First-principles data

C15 Co₂Ti, under biaxial strain of +2% in the (110) plane by DFT-PBEsol → DOS near E_F (about ±0.2 eV) 1.438 states/eV per atom, strain-induced change in total energy 12.54 meV/atom, mean in-plane normal stress in the tension-positive convention 8.140 GPa
InIr₃ (Pm3̄m) by DFT-r2SCAN → lowest optical phonon frequency at Γ (imaginary shown as negative) 93.35 cm^-1
CsLaO₈Te₂ (P3̄m1) by DFT-HSE06 → calculated VBM–CBM gap 4.84 eV
Hf₂SSe₅Sn (Cm), uniaxial strain ε = +3% along [010] by r²SCAN+rVV10 → calculated minimum direct energy gap 0.635 eV
Ag₄CaP₂ (Cmmm) by DFT-HSE06 → elastic-constant Debye temperature T_D 259.9 K
Bi₂CuMnO₆ (C2/m) by HISS (remark: not the ground state) → conduction-band effective mass 0.71 m_0
Al6P2As3Sb (P-4m2) by DFT-HSE06 (remark: doubtful) → hole effective mass (harmonic mean over directions) 0.413 m_0
MnNiO₂ (Cmmm), P = 12 GPa by PBEsol+SOC → DOS near E_F (about ±0.2 eV) 0.675 states/eV per atom, highest spin moment of any atom 3.884 Bohr magnetons, magnitude of the largest atomic orbital magnetic moment 0.095 Bohr magnetons
ordered SnPbSTe₀.₅Se₀.₅ (Pm), uniaxial strain ε = +1.2% along [100] by DFT-HSE06 → calculated VBM–CBM gap 0.97 eV
AuI₂Tl (C2/m) by DFT-HSE06 → calculated minimum direct energy gap 2.917 eV
AlSb (P4₂/mnm) by DFT-HSE06 → density 3.998 g cm⁻³, mean distance to the closest neighbouring atom 2.659 Å, a-axis lattice constant 7.516 Å, c-axis lattice parameter 4.375 Å, Sb-site bond length averaged over the 4 nearest neighbours 2.675 Å; vs expt.: AlSb (F-43m): density = 4.26 g/cm³ (300 K)
Ag₂CuMo (I4/mmm), in the MoRh₂Cu lattice by DFT (LDA) → calculated VBM–CBM gap 0.00 eV
AlGa₅Sb₆ (P3m1) by DFT-r2SCAN → density 5.291 g cm⁻³, mean distance to the closest neighbouring atom 2.655 Å, a-axis lattice constant 4.344 Å, c-axis lattice parameter 21.25 Å, Sb-site bond length averaged over the 4 nearest neighbours 2.659 Å
PtSiTi (P6₃mc) by HSEsol → calculated VBM–CBM gap 0.00 eV
ScPtPdZn (I-4m2) by DFT-PBEsol → E_form -0.90 eV atom⁻¹
IrRh (Pmmn) by r²SCAN+rVV10 (remark: doubtful) → avg. Fermi velocity v_F 4.950 10⁵ m/s
AgS₄ScTi (Imma) by DFT-PBEsol → lowest optical phonon frequency at Γ (imaginary shown as negative) 52.50 cm^-1
Rh2GaB2 (I4/mmm) by DFT-PBEsol → bulk elastic modulus 232 GPa
La2MgO2 (I4/mmm) by DFT-PBEsol → DOS near E_F (about ±0.2 eV) 0.795 states/eV per atom, isotropic shear modulus μ (Hill approximation) 22.37 GPa, VRH Young's modulus 57.11 GPa, elastic tensor component C11 100.5 GPa, elastic tensor component C12 32.48 GPa, elastic tensor component C13 32.69 GPa
ordered Na₀.₅Li₀.₅TaS₂ (P3̄m1), under biaxial strain of -1.5% in the (0001) plane by LDA+SOC → lowest optical phonon frequency at Γ (imaginary shown as negative) 47.81 cm^-1
Mn₃V₂ (I4/mmm) by PET-OMat-S (machine-learned potential) → elastic tensor component C44 90.70 GPa, Poisson's ratio (Voigt–Reuss–Hill average) 0.271, longitudinal acoustic velocity (polycrystalline average) 6.625 km s⁻¹, shear sound speed (polycrystalline) 3.714 km s⁻¹, elastic-constant Debye temperature T_D 542.0 K
Cl₄CsK₂Tl (P2/m) by OFR2 → mean atomic volume 32.7 A^3/atom
GaVZn₂ (P4/mmm) by PET-OMat-S (machine-learned potential) → elastic tensor component C44 74.47 GPa, Poisson's ratio (Voigt–Reuss–Hill average) 0.259, longitudinal acoustic velocity (polycrystalline average) 5.207 km s⁻¹, shear sound speed (polycrystalline) 2.971 km s⁻¹, elastic-constant Debye temperature T_D 405.8 K
ordered HfTe₂.₅Se₀.₅ (Pm) by rVV10 → bulk elastic modulus 38 GPa